TiRhPdCu in Pmmm was studied in PET-OMat-S (machine-learned potential), where its lowest optical-branch frequency at the BZ center (negative for an imaginary mode) equals 130.2 cm-1.

Within DFT (r2SCAN), tetragonal LaNbO4 is found to have a lowest optical-branch frequency at the BZ center (negative for an imaginary mode) of 87.67 cm-1.

Within DFT (PBEsol), PbSn in R-3m (-3% uniaxial strain along [1-100], other dimensions held) is found to have a lowest optical-branch frequency at the BZ center (negative for an imaginary mode) of 17.78 cm-1.

Within DFT (PBEsol), Na2ZnCl4 in Cmmm is found to have a lowest optical-branch frequency at the BZ center (negative for an imaginary mode) of 74.62 cm-1, an average electronic part of the relative permittivity of 2.746 and a directionally averaged long-wavelength refractive index of 1.657.